According to DFT (r2SCAN), a small hole polaron in InGa7O12 (P-1, No. 2) has a trapping energy E_trap of 0.78 eV, an Et − Ev of 1.99 eV and a structural distortion energy ΔE_dist of 1.21 eV.